DFT results

* zincblende Al0.67Sc0.33N with 8.33% of the cations replaced by Ca and 8.33% of the anions by O, relaxed lattice parameters and positions (zero stress), one Al28Sc16Ca4N44O4 SQS, no configurational averaging: HSE06 on r2SCAN+rVV10 geometries (remark: this method missed its lab check) calculated band gap (counting any defect levels) 3.6 eV
* wurtzite ZnO doped with 16.7% Be on the cation sites, stress-free, one Zn40Be8O48 SQS, homogeneous ferroelectric reversal along the path through the layered-hexagonal nonpolar reference: HSE06 on r2SCAN+rVV10 geometries calculated band gap (at the transition state) 3.2 eV
* Zn0.67Mg0.33O with 2.08% cation-site Ti doping compensated by 2.08% cation-site vacancies in the layered-hexagonal (h-BN-type) phase, layers held planar, relaxed lattice parameters and positions (zero stress), one Zn30Mg16TiO48 SQS, no configurational averaging: LDA (remark: the same calculation in HSE06 missed its lab check) calculated band gap (counting any defect levels) 1.5 eV
* wurtzite Al0.75Sc0.25N doped with 8.33% B on the cation sites, biaxially strained (-1%) (0001) film, single Al32Sc12B4N48 SQS, coherent polarization reversal through the layered hexagonal phase: HSE06 on r2SCAN+rVV10 geometries calculated band gap (at the transition state) 3.0 eV
* Ga-doped polar orthorhombic Hf0.5Zr0.5O2 (Pca2₁) with Ga on 6.25% of cation sites and charge-compensating vacancies on 1.56% of O sites, (001) film, +2% epitaxial strain, one Hf15Zr15Ga2O63 SQS supercell: HSE06 on r2SCAN+rVV10 geometries (remark: not checked against measurements) calculated band gap (counting any defect levels) 5.0 eV
* Ce-substituted Hf0.5Zr0.5O2 with the tetragonal P42/nmc structure and an Ce cation fraction of 6.25%, in-plane cell vectors of the polar phase's (111) plane scaled by 0% biaxial strain, own orientation of lowest energy, one special quasi-random Hf15Zr15Ce2O64 cell: HSE06 on r2SCAN+rVV10 geometries (remark: not checked against measurements) calculated band gap (counting any defect levels) 4.3 eV
* Al-doped SrTiO3 perovskite with 1 Al on Ti sites and 1 interstitial hydrogen per 4 f.u., most stable configuration found, fully relaxed cell, P1 symmetry: DD-PBE0 on r2SCAN+rVV10 geometries (remark: not checked against measurements) calculated band gap 3.4 eV
* 4-formula-unit perovskite SrTiO3 cell containing 1 La and 1 Li in place of Sr atoms, space group Cm, lowest-energy configuration sampled, fully relaxed at zero pressure: DD-PBE0 on r2SCAN+rVV10 geometries (remark: not checked against measurements) calculated band gap 3.9 eV
* monoclinic (P21/c) ZrO2 with Ti on 25% of the cation sites, stress-free, one quasi-random Zr24Ti8O64 cell: HSE06 on r2SCAN+rVV10 geometries (remark: not checked against measurements) calculated band gap (counting any defect levels) 4.4 eV
* an NbOI2-type monolayer of NbOI2, relaxed from a polar start: HSE06 on r2SCAN+rVV10 geometries (remark: not checked against measurements) calculated band gap 1.8 eV
* antipolar orthorhombic (Pbca) ZrO2 doped with 18.8 cat.% Sm, charge-compensated by oxygen vacancies on 4.69% of the O sites, relaxed lattice parameters and positions (zero stress), one Zr26Sm6O61 SQS, no configurational averaging: HSE06 on r2SCAN+rVV10 geometries (remark: not checked against measurements; a more distorted form of the stress-free antipolar phase is lower; 4f levels left out) calculated band gap (counting any defect levels) 5.1 eV
* tetragonal (P42/nmc) ZrO2 with Y on 6.25% of the cation sites and compensating vacancies on 1.56% of the O sites, clamped to the polar phase's (111) plane at 0% biaxial strain, in its own lowest orientation, one quasi-random Zr30Y2O63 cell: r²SCAN (remark: not checked against measurements) calculated band gap (counting any defect levels) 4.5 eV
* Zn and Ti co-doped wurtzite AlN (8.33% and 8.33% of cation sites, respectively), relaxed lattice parameters and positions (zero stress), one Al40Zn4Ti4N48 SQS, no configurational averaging: LDA (remark: the same calculation in HSE06 missed its lab check) calculated band gap (counting any defect levels) 1.7 eV
* wurtzite GaN with Gd on 16.7% of the cation sites, (0001) film at 0% biaxial strain, one quasi-random Ga40Gd8N48 cell, lowest unconstrained path found for polarization reversal in 48 formula units: HSE06 on r2SCAN+rVV10 geometries (remark: 4f levels left out) calculated band gap (at the transition state) 2.8 eV
* polar orthorhombic (Pca21) ZrO2 with Sr on 3.12% of the cation sites and compensating vacancies on 1.56% of the O sites, (111) film at +3% biaxial strain, one quasi-random Zr31SrO63 cell: r²SCAN (remark: not checked against measurements) calculated band gap (counting any defect levels) 4.1 eV
* Mg-doped polar orthorhombic ZrO2 (Pca2₁) with Mg on 3.12% of cation sites and charge-compensating vacancies on 1.56% of O sites, biaxially strained (+3%) (111) film, single Zr31MgO63 SQS, coherent polarization reversal, O-crossing path through Pbcm (cation planes traversed): HSE06 on r2SCAN+rVV10 geometries (remark: the polar phase is strongly distorted) calculated band gap (at the transition state) 5.0 eV
* rock salt Al0.67Sc0.33N with Ca on 2.08% of the cation sites and O on 2.08% of the anion sites, stress-free, one quasi-random Al31Sc16CaN47O cell: HSE06 on r2SCAN+rVV10 geometries (remark: this method missed its lab check) calculated band gap (counting any defect levels) 2.6 eV
* Ge-substituted ZrO2 with the tetragonal P42/nmc structure and an Ge cation fraction of 3.12%, relaxed lattice parameters and positions (zero stress), one Zr31GeO64 SQS, no configurational averaging: r2SCAN+rVV10 (remark: not checked against measurements) calculated band gap (counting any defect levels) 4.6 eV
* ZB GaN containing 8.33% zinc and 4.17% niobium (cation basis), relaxed lattice parameters and positions (zero stress), one Ga42Zn4Nb2N48 SQS, no configurational averaging: r²SCAN (remark: the same calculation in HSE06 missed its lab check) calculated band gap (counting any defect levels) 1.3 eV
* Zr-substituted wurtzite GaN (cation-site fraction 12.5%) with compensating cation vacancies (cation-site fraction 4.17%), relaxed lattice parameters and positions (zero stress), one Ga40Zr6N48 SQS, no configurational averaging: GGA-PBEsol (remark: the same calculation in HSE06 missed its lab check) calculated band gap (counting any defect levels) 1.5 eV
* Ca-doped polar orthorhombic HfO2 (Pca2₁) with Ca on 3.12% of cation sites and charge-compensating vacancies on 1.56% of O sites, (001) film, -2% epitaxial strain, one Hf31CaO63 SQS supercell: HSE06 on r2SCAN+rVV10 geometries (remark: not checked against measurements) calculated band gap (counting any defect levels) 5.2 eV
* Ce-substituted ZrO2 with the tetragonal P42/nmc structure and an Ce cation fraction of 37.5%, relaxed lattice parameters and positions (zero stress), one Zr20Ce12O64 SQS, no configurational averaging: HSE06 on r2SCAN+rVV10 geometries (remark: not checked against measurements) calculated band gap (counting any defect levels) 3.9 eV
* polar orthorhombic (Pca21) HfO2 with Ga on 12.5% of the cation sites and Ta on 12.5% of the cation sites, stress-free, one quasi-random Hf24Ga4Ta4O64 cell: r²SCAN (remark: not checked against measurements) calculated band gap (counting any defect levels) 4.2 eV
* ZB AlN containing 12.5% calcium and 12.5% silicon (cation basis), relaxed lattice parameters and positions (zero stress), one Al36Ca6Si6N48 SQS, no configurational averaging: HSE06 on r2SCAN+rVV10 geometries (remark: this method missed its lab check) calculated band gap (counting any defect levels) 3.4 eV
* 180° domain wall of (010) orientation in HfO2 in its polar orthorhombic Pca2_1 structure, with the tetragonal pattern reversed and the polar layers in register, which is locally Pbca, strained across the polar axis by 0% along a and +3% along b: HSE06 on r2SCAN+rVV10 geometries (remark: not checked against measurements) calculated band gap (of a single domain, on the supercell's k-mesh) 6.0 eV, calculated band gap (with the walls, on the supercell's k-mesh) 5.9 eV, VBM energy measured from the VBM of a single domain 0.00 eV, conduction-band edge shift relative to a single domain -0.14 eV
* ZrO2 with the monoclinic P21/c structure, Be acceptors on 6.25% of the cation sublattice, O-site vacancies (3.12%) providing charge compensation, relaxed lattice parameters and positions (zero stress), one Zr30Be2O62 SQS, no configurational averaging: LDA (remark: not checked against measurements) calculated band gap (counting any defect levels) 3.6 eV
* wurtzite GaN with Be on 8.33% of the cation sites and O on 8.33% of the anion sites, stress-free, one quasi-random Ga44Be4N44O4 cell, lowest unconstrained path found for polarization reversal in 48 formula units: HSE06 on r2SCAN+rVV10 geometries calculated band gap (at the transition state) 3.2 eV
* zinc blende GaN doped with 45.8% Sc on the cation sites, relaxed lattice parameters and positions (zero stress), one Ga26Sc22N48 SQS, no configurational averaging: HSE06 on r2SCAN+rVV10 geometries (remark: this method missed its lab check) calculated band gap (counting any defect levels) 3.9 eV
* rutile-type TiO2 with 1 Ga and 1 P substituted on the Ti sublattice per 8-formula-unit cell, space group Cm, lowest-energy configuration sampled, fully relaxed at zero pressure: HSE06 on r2SCAN+rVV10 geometries (remark: not checked against measurements; functionals give different space groups) calculated band gap 3.6 eV
* tetragonal (P42/nmc) Hf0.5Zr0.5O2 with Y on 6.25% of the cation sites and compensating vacancies on 1.56% of the O sites, clamped to the polar phase's (001) plane at -2% biaxial strain, in its own lowest orientation, one quasi-random Hf15Zr15Y2O63 cell: HSE06 on r2SCAN+rVV10 geometries (remark: not checked against measurements) calculated band gap (counting any defect levels) 5.7 eV
* zinc blende AlN doped with 16.7% B on the cation sites, relaxed lattice parameters and positions (zero stress), one Al40B8N48 SQS, no configurational averaging: HSE06 on r2SCAN+rVV10 geometries (remark: this method missed its lab check) calculated band gap (counting any defect levels) 4.4 eV
* Al0.67Sc0.33N with 12.5% cation-site Hf doping compensated by 4.17% cation-site vacancies in the layered-hexagonal (h-BN-type) phase, layers held planar, relaxed lattice parameters and positions (zero stress), one Al24Sc16Hf6N48 SQS, no configurational averaging: HSE06 on r2SCAN+rVV10 geometries (remark: this method missed its lab check) calculated band gap (counting any defect levels) 2.4 eV